Calculated properties

formula, case, theory, remark, result
amorphous SiO2 film surface with an areal OH density of 4.1/nm², "reaction Mo(CO)6 → Mo(CO)5* + CO at a full inhibitor layer of butyl(dimethylamino)dimethylsilane (bound by SiMe2(nBu)(NMe2) + H* → SiC6H15* + C2H7N; 2.1 per nm²), less one molecule per cell,, 1.45 nm² cell", HSE06-D3(BJ)//r2SCAN+rVV10, not checked against measurements; one patch of a glass that a learned potential made; the slab has a lower form, "transition-state energy (relative to the separated reactants) 0.73 eV; activation barrier (from the adsorbed state) 1.37 eV; shift of the transition-state energy by the inhibitor (inhibited less uninhibited surface, each at its best site) 0.48 eV; reaction energy (from the separated reactants to the adsorbed products) 0.32 eV; reaction energy (from the separated reactants to the separated products) 0.54 eV"
pristine Ru(0001), "reaction Ru(EtCp)2 → C14H17Ru* + H* (by C-H scission; Ru(EtCp)2 = bis(ethylcyclopentadienyl)ruthenium) at a full inhibitor layer of 1,2-ethanedithiol (bound by ethanedithiol → C2H5S2* + ½ H2; 3.2 per nm²), less one molecule per cell,, 1.57 nm² cell", optB88-vdW//r2SCAN+rVV10, not checked against measurements, "transition-state energy (relative to the separated reactants) -0.56 eV; activation barrier (from the adsorbed state) 0.85 eV; shift of the transition-state energy by the inhibitor (inhibited less uninhibited surface, each at its best site) 1.11 eV; reaction energy (from the separated reactants to the adsorbed products) -1.24 eV"
amorphous Si3N4 with 4.3 NH2 and 4.3 NH per nm², "reaction [C4H8O]* + Ru(tmm)(CO)3 → [C4H8O]Ru(tmm)(CO)2* + CO (Ru(tmm)(CO)3 = tricarbonyl(trimethylenemethane)ruthenium) at a full inhibitor layer of butanal (bound by butanal → C4H8O*; 0.9 per nm²), 1.16 nm² cell", optB88-vdW//r2SCAN+rVV10, not checked against measurements; a spectator ligand has slipped on or left its metal; its edge-sharing tetrahedra may be unusually reactive; one patch of a glass that a learned potential made; the slab has a lower form, transition-state energy (relative to the separated reactants) 1.94 eV; activation barrier (from the adsorbed state) 2.85 eV; reaction energy (from the separated reactants to the adsorbed products) 1.80 eV; reaction energy (from the separated reactants to the separated products) 1.81 eV